{"compound": "Ga2InN2As(11-20) surface", "space_group": "P3m1, No. 156", "system": "7.1 Å film", "method": "optB88-vdW", "remark": "doubtful: it includes the strain energy of another functional's geometry", "surface energy [J/m²]": 0.71}
{"compound": "VZrSb(001) surface", "space_group": "I4/mmm, No. 139", "system": "14.3 Å film", "method": "r2SCAN+D3(BJ)-ATM", "surface energy [J/m²]": 1.30}
{"compound": "PdPtCa2(110) surface", "space_group": "Fm-3m, No. 225", "system": "9.7 Å film", "method": "SevenNet-l3i5 (machine-learned potential)", "surface energy [J/m²]": 0.50}
{"compound": "CrMo2VN4(11-20) surface", "space_group": "P3m1, No. 156", "system": "6.9 Å film", "method": "HSE06", "remark": "doubtful: it includes the strain energy of another functional's geometry", "surface energy [J/m²]": 2.97}
{"compound": "La4CaN4(001) surface", "space_group": "I4/m, No. 87", "system": "10.5 Å film", "method": "HSE06", "remark": "doubtful: it includes the strain energy of another functional's geometry", "surface energy [J/m²]": 0.41}
{"compound": "TaTi(100) surface", "space_group": "Cmmm, No. 65", "system": "4.6 Å film", "method": "r2SCAN", "surface energy [J/m²]": 2.21}
{"compound": "Al2VTi(100) surface", "space_group": "I4/mmm, No. 139", "system": "11.6 Å film", "method": "r2SCAN", "surface energy [J/m²]": 1.92}
{"compound": "BiZr2Sc(110) surface", "space_group": "Cmcm, No. 63", "system": "8.3 Å film", "method": "PBEsol", "surface energy [J/m²]": 1.70}
{"compound": "TiNiSi-type CoMnGe(001) surface", "system": "3.5 Å film", "method": "PBEsol+SOC", "surface energy [J/m²]": 2.23}
{"compound": "ordered Sn0.5Ge0.5O2(001) surface", "space_group": "C2/m, No. 12", "system": "7.4 Å film", "method": "r2SCAN+D3(BJ)", "surface energy [J/m²]": 0.75}
{"compound": "Ni3Sn-type La3Al", "space_group": "P63/mmc", "system": "(0001) surface, 8.1 Å film", "method": "WC", "remark": "doubtful: it includes the strain energy of another functional's geometry", "surface energy [J/m²]": 1.02}
{"compound": "AgIr2Mg3(110) surface", "space_group": "P4/mmm, No. 123", "system": "9.0 Å film", "method": "r2SCAN+rVV10", "surface energy [J/m²]": 1.78}